Task: estimate the PBEsol result for LiSi2P3 in #44 (+0.75% shear, axes [001] and [100]).
Answer: min. optical phonon freq. at Γ (imag. as negative) 69.07 cm-1